Simulation summary

Task: estimate the PBEsol result for BaTiO3 (Amm2) (-2.4% biaxial strain in the (001) plane, other dimensions held).
Answer: ε_s 60
In experiments on unstrained BaTiO3 (orthorhombic, Amm2), the static permittivity is 800 (213 to 268 K, approximate, below 1e8 Hz).

Q: What does PBEsol give for wurtzite GaN (P63mc) (-0.5% biaxial strain in the (0001) plane)?
A: The ε_s is 10.
In the lab, unstrained GaN (P63mc) shows a static permittivity of 9.3.

Task: estimate the PBE result for trisodium vanadate (I-42m, #121) ((001) biaxial strain, ε_∥ = +2.4%, ε_⊥ = 0).
Answer: ε_s 6

Q: What does PBE give for BaSrHfTiO6 (F-43m, #216)?
A: The ε_s is 136.

Q: What does PBE give for rock-salt CaO (Fm-3m)?
A: The ε_s is 16.
In the lab, it shows a static permittivity of 11.8 (NaCl type).

Task: estimate the PBE result for β-cristobalite silicon dioxide (Fd-3m, #227).
Answer: ε_s 4
When SiO2 (phase not stated) is measured, the static permittivity is 3.9.

Q: What does PBE give for B2S2Te (I41md) (at 3 GPa)?
A: The ε_s is 9.

Q: What does PBEsol give for Y2InAlN4 (P3m1, #156) (remark: doubtful)?
A: The ε_s is 13.

Q: What does PBEsol give for ordered Ga0.5Al0.5N (P3m1, #156) ((0001) biaxial strain, ε_∥ = +2.4%, ε_⊥ = 0)?
A: The ε_s is 10.

Task: estimate the PBE result for CuAu-ordered In0.5Ga0.5P (remark: doubtful).
Answer: ε_s 15

Q: What does PBE give for SnHfO4 (Cmmm) (on the lattice of SnGeO4)?
A: The ε_s is 16.

Q: What does PBE give for B3Al2P5 (C2, #5)?
A: The ε_s is 11.